Simulation summary

Task: estimate the LAK on r²SCAN geometries result for an O atom (neighbours Zn at 1.85 Å (which has 3 O), In at 2.06 Å (5 O), In at 2.15 Å (5 O); 3.59 Å from the defect) at an O vacancy holding one H (charge 0; as H on metal; the missing O was bonded to 2 In and 1 Zn; nearest metals In at 1.6 Å, Zn at 2.4 Å, In at 2.4 Å, Ga at 3.0 Å and In at 3.7 Å) in amorphous InGaZnO4 with a low mass density of 4.75 g cm⁻³ (remark: a learned potential made the glass; it may ionize in a larger cell; this form is never the stable one in HSE06).
Answer: l = 0 component of the spin population in the atom's PAW augmentation sphere 0.007 electrons and p-orbital spin population in the atom's PAW sphere 0.062 electrons